Calculations on ZrCoSn in P-62m with r²SCAN yield a density of 8.44 g/cm³, an energy above competing phases of 20 meV/atom, a cohesive energy of 5.00 eV/atom and a states at Fermi level of 0.22 per eV per atom.
Calculations on B6As in R-3m with r²SCAN yield a density of 3.60 g/cm³, an energy above competing phases of -180 meV/atom and a cohesive energy of 5.93 eV/atom. When it is measured, the density is 3.59 g/cm³ (boron carbide type, rhombohedral, 300 K, pycnometric).
Calculations on ZnAlAsS in Pmm2 with r²SCAN yield a density of 3.90 g/cm³, an energy above competing phases of 45 meV/atom and a cohesive energy of 3.48 eV/atom.
With r²SCAN, we obtain for Fe5Al2Si in I4/mmm a density of 6.33 g/cm³, an energy above competing phases of 85 meV/atom, a cohesive energy of 4.56 eV/atom and a states at Fermi level of 0.50 per eV per atom.
Calculations on Ho8CoCu8Pb7 in Fmm2 with r²SCAN yield a density of 10.74 g/cm³, an energy above competing phases of 121 meV/atom and a states at Fermi level of 0.32 per eV per atom.
Calculations on SnTe2 in P-3m1 with rev-vdW-DF2 yield a density of 6.61 g/cm³, an energy above competing phases of 70 meV/atom and a states at Fermi level of 0.55 per eV per atom.
Calculations on LaCu4Al6 in Pbam with r²SCAN yield a density of 5.14 g/cm³, an energy above competing phases of 126 meV/atom, a cohesive energy of 3.99 eV/atom and a states at Fermi level of 0.24 per eV per atom.
Calculations on Sr2GaRuO6 in C2/m with r²SCAN yield a density of 6.18 g/cm³, an energy above competing phases of -18 meV/atom and a cohesive energy of 5.27 eV/atom.
With r2SCAN+rVV10, we obtain for V3O2Te4 in C2/m a density of 5.42 g/cm³, an energy above competing phases of 202 meV/atom, a cohesive energy of 4.49 eV/atom and a states at Fermi level of 0.48 per eV per atom.
With r²SCAN, we obtain for Cd5TeSe4 in I-4m2 a density of 5.56 g/cm³, an energy above competing phases of 9 meV/atom and a cohesive energy of 2.49 eV/atom.
Calculations on Ca7TiSn4Se16 in C2/m with r²SCAN yield a density of 4.43 g/cm³, an energy above competing phases of 60 meV/atom and a cohesive energy of 4.01 eV/atom.
With r²SCAN, we obtain for AgGaS2 in P3m1 a density of 5.30 g/cm³, an energy above competing phases of 145 meV/atom and a cohesive energy of 3.38 eV/atom. In the lab, AgGaS2 (chalcopyrite, I-42d) shows a density of 4.72 g/cm³ (X-ray).
Calculations on Cu2CdSiSeS3 in Cm with r²SCAN yield a density of 4.64 g/cm³, an energy above competing phases of 14 meV/atom and a cohesive energy of 3.70 eV/atom.
With r2SCAN+U, we obtain for MnGa2F6 in Imma a density of 3.55 g/cm³ and an energy above competing phases of 97 meV/atom.
With r2SCAN+U, we obtain for Cu7Mn11O24 in P1 a density of 5.44 g/cm³, an energy above competing phases of 26 meV/atom and a states at Fermi level of 0.18 per eV per atom.
With r²SCAN, we obtain for FeNi2 in Immm a density of 8.76 g/cm³, an energy above competing phases of 37 meV/atom, a cohesive energy of 4.74 eV/atom and a states at Fermi level of 0.63 per eV per atom. Experiment gives FeNi2 (awaruite, Pm-3m) a density of 8.1 g/cm³ (natural mineral, specific gravity, minor Co, S and SiO2).
With r2SCAN+rVV10, we obtain for Sr3Al2N4 in Pnna a density of 4.44 g/cm³, an energy above competing phases of -30 meV/atom and a cohesive energy of 4.88 eV/atom. Experiment gives Sr3Al2N4 (orthorhombic) a density of 4.38 g/cm³ (single crystal, calculated from lattice parameters).
Calculations on LiMg15 in P-6m2 with r²SCAN yield a density of 1.72 g/cm³, an energy above competing phases of 2 meV/atom, a cohesive energy of 1.71 eV/atom and a states at Fermi level of 0.36 per eV per atom.
With r²SCAN, we obtain for Cs2MnS2 in Ibam a density of 3.88 g/cm³, an energy above competing phases of -41 meV/atom and a cohesive energy of 3.44 eV/atom.
With r²SCAN, we obtain for AuAs2 in C2/c a density of 8.78 g/cm³, an energy above competing phases of 5 meV/atom, a cohesive energy of 3.09 eV/atom and a states at Fermi level of 0.39 per eV per atom.
Calculations on ScHf2Ir3 in P4/mmm with r²SCAN yield a density of 15.82 g/cm³, an energy above competing phases of 54 meV/atom, a cohesive energy of 7.38 eV/atom and a states at Fermi level of 0.53 per eV per atom.
With r²SCAN, we obtain for Ba7W4O19 in C2/m a density of 7.45 g/cm³, an energy above competing phases of -9 meV/atom and a cohesive energy of 6.28 eV/atom.
Calculations on Hf2ZrIrN in Cmcm with r2SCAN+rVV10 yield a density of 13.27 g/cm³, an energy above competing phases of 12 meV/atom, a cohesive energy of 7.67 eV/atom and a states at Fermi level of 0.42 per eV per atom.
Calculations on GaTi3N4 in Pm-3m with r2SCAN+rVV10 yield a density of 5.87 g/cm³, an energy above competing phases of 233 meV/atom, a cohesive energy of 6.08 eV/atom and a states at Fermi level of 0.40 per eV per atom.